{"compound": "amorphous In-Ga-Zn oxide (In:Ga:Zn = 5:1:3)", "system": "O atom (bonded to 1 In, 1 Ga and 1 Zn; 3.58 Å from the defect) at an O vacancy (charge +2; the missing O was bonded to 2 In and 2 Zn; nearest metals Zn at 2.4 Å, In at 2.6 Å, Zn at 2.6 Å, In at 2.7 Å and In at 3.3 Å)", "method": "HSE06 on r2SCAN geometries", "remark": "such values missed their lab check; a learned potential made the glass; includes a lasting rearrangement of the glass", "nuclear quadrupole coupling constant C_Q of ¹⁷O [MHz]": 4.34}
{"compound": "amorphous InZnO_x (In/Zn = 1/2)", "system": "O atom (bonded to 1 In and 2 Zn; 3.73 Å from the defect) at an O vacancy holding two H (charge +2; as one H on metal and a hydroxyl; the missing O was bonded to 2 In and 2 Zn; nearest metals In at 2.1 Å, Zn at 2.1 Å, Zn at 2.4 Å, In at 2.8 Å and Zn at 3.0 Å)", "method": "r2SCAN", "remark": "such values missed their lab check; a learned potential made the glass", "nuclear quadrupole coupling constant C_Q of ¹⁷O [MHz]": -3.00, "quadrupolar asymmetry parameter ηQ": 0.57}